Simulation summary

Formula	System	Theory	Remark	Infrared intensity per cell for polarization perpendicular to the surface [km/mol]
α-cristobalite SiO2(101) surface with 4.9 single silanol groups per nm²	band of the umbrella of CH3 bonded to O (mixed with the antisymmetric deformation of CH3 bonded to C; one mode per cell) at the reacting site after the step O-H* + Hf(MeCp)2Me(OMe) → O-Hf(MeCp)2(OMe)* + CH4, simulation cell of 1.6 nm²	rev-vdW-DF2	not checked against measurements; the product may have lower forms	0.1
H/Si(001)-(2×1) (fully covered apart from the reacting sites)	band of the C-Si stretch of SiH2 bonded to C and Cl (mixed with the skeletal bend at C bonded to four Si; one mode per cell) at the reacting site after the step SiH2Cl2(g) → SiH2Cl* + Cl* (at the two atoms of one dimer (bare Si and bare C)), simulation cell of 2.4 nm²	PBEsol	not checked against measurements; the product may have lower forms	58
hydroxylated m-HfO2(-111) with 2.3 terminal and 2.3 bridging OH groups per nm²	band of the C-N stretch of NH bonded to C and Hf (mixed with the bend of CH bonded to two C; one mode per cell) at the reacting site after the step OH* + aniline → NHPh* + H2O, simulation cell of 1.3 nm²	r2SCAN+rVV10	not checked against measurements; the product may have lower forms	34
hydroxylated α-Al2O3(0001), with 15.3 bridging OH per nm²	band of the O-H stretch of OH bonded to Hf (one mode per cell) at the reacting site after the step O-HfCl3* + H2O → O-HfCl2(OH)* + HCl (earlier: HfCl4 binds at O-H and loses Cl as HCl), 1.4 nm² cell	rev-vdW-DF2	not checked against measurements; the product may have lower forms	40
β-Si3N4(0001) with 6.0 NH2 and 6.0 NH per nm²	band of the rock of NH2 bonded to Si (4 modes per cell) at the reacting site before the step N-H* + SiMe3(NMe2) → N-SiMe2(NMe2)* + CH4, 1.5 nm² cell	r2SCAN+rVV10	not checked against measurements	5.7